Within DFT (PBEsol), the band of the rock of CH3 bonded to Si (2 modes per cell) at the reacting site after the step SiH3CH3(g) → SiH3* + CH3* (at the two atoms of one dimer (bare Si and bare Si)) on otherwise H-covered Si(001)-2×1 (2.4 nm² cell) (remark: the product may have lower forms) is found to have an intensity-weighted average harmonic wavenumber of 745 cm-1.
Within r2SCAN+rVV10, the band of the C-C stretch of CH3 bonded to C (mixed with the rock of CH3 bonded to C; bend of CH bonded to two C and Ru; the lower in wavenumber of 2 such; one mode per cell) at the reacting site after the step O-H* + Ru(EtCp)(dmpd) → O-Ru(EtCp)* + Hdmpd (dmpd = 2,4-dimethylpentadienyl) on hydroxylated m-HfO2(-111) surface (OH coverage: 2.3 nm⁻² terminal, 2.3 nm⁻² bridging) (supercell cross-section 1.3 nm²) (remark: such values missed their lab check in r2SCAN+rVV10; the product may have lower forms) is found to have a harmonic frequency of 993 cm-1 and a harmonic wavenumber ν̃ of the deuterated analogue (D instead of H) of 770 cm-1.
The band of the N-H stretch of hydrogen-bonded NH bonded to two Si (one mode per cell) at the reacting site after the step N-H* + SiPh(OMe)3 → N-SiPh(OMe)2* + MeOH on β-Si3N4(0001) surface terminated with 6.0 NH2 and 6.0 NH per nm² (supercell cross-section 1.5 nm²) was studied in DFT (PBEsol) (remark: such values missed their lab check in r2SCAN+rVV10; the product may have lower forms), where its harmonic frequency equals 3036 cm-1.
The band of the bend of CH bonded to two C and two Ta (mixed with the C-C stretch of CH bonded to two C and Ta; the highest in wavenumber of 9 such; one mode per cell) at the reacting site after the step RuCp2 → Ru(C5H5)* + C5H5* on bare Ta(110) surface (supercell cross-section 1.2 nm²) was studied in DFT (PBEsol) (remark: such values missed their lab check in r2SCAN+rVV10; the product may have lower forms), where its harmonic frequency equals 1275 cm-1.